At the LDA on r2SCAN+rVV10 geometries level, a free-standing (001) film of 6 cation layers cut from monoclinic (P21/c) HfO2 (2×1 cell, bare, doped with 2 Gd for Hf and 1 O vacancy per 53 Å² cell, dopants in the second cation layer) (remark: the same calculation in r2SCAN+rVV10 missed its lab check; includes a move of the O vacancy to the surface; the doped film is only metastable with the dopants in the middle) shows a segregation energy (mid-film reference, negative values favorable) of -0.573 eV per Gd.
At the PBEsol on r2SCAN+rVV10 geometries level, a free-standing Hf<sub>0.5</sub>Zr<sub>0.5</sub>O<sub>2</sub> slab (parent phase: polar orthorhombic Pca21, orientation: (001), cation layers: 6) (polar axis c, Hf and Zr in alternate planes, 1×2 cell, with 2 × (OH⁻ added on the positive face and H⁺ added on the negative face), doped with 2 Gd for Hf and 1 O vacancy per 53 Å² cell, dopants in the outermost cation layer at the polarization's positive face) (remark: the same calculation in r2SCAN+rVV10 missed its lab check; includes a lasting rearrangement of the host; the doped film is only metastable with the dopants in the middle) shows a segregation energy (mid-film reference, negative values favorable) of -0.416 eV per Gd.
According to r2SCAN+rVV10, a freestanding ZrO<sub>2</sub> membrane with (101) faces and 6 cation layers, derived from the tetragonal P42/nmc polymorph (planes indexed in a 3.6 Å × 3.6 Å × 5.2 Å cell, no surface passivation, 2 substitutional Gd (Zr site, 2nd cation layer) and 1 vacant O site per 45 Å² cell) (remark: this method missed its lab check; the doped film is only metastable with the dopants in the middle) has a segregation energy (mid-film reference, negative values favorable) of -0.437 eV per Gd.